First-principles data

According to r2SCAN, molybdenum iron boride (Immm) has a magnetization M of 0.0 μB per atom.
According to r²SCAN+rVV10, BaAgP (P6₃/mmc) has a magnetization M of 0.0 μB per atom.
At the r2SCAN level, Ca₁₆Pd₃SnO₂₄ (R-3) shows a magnetization M of 0.0 μB per atom.
According to r2SCAN, TaOsSi (F-43m) has a magnetization M of 0.0 μB per atom.
At the r²SCAN+U level, CsRbFe₂O₄ (P2₁) shows a magnetization M of 0.0 μB per atom.
According to r2SCAN, TiTaVB₆ (P-6m2) has a magnetization M of 0.0 μB per atom.
At the r2SCAN level, NaMg₂InS₄ (I-42m) shows a magnetization M of 0.0 μB per atom.
According to r²SCAN+U, SrNdCrO₄ (I4mm) (remark: 4f moments left out) has a magnetization M of 0.0 μB per atom.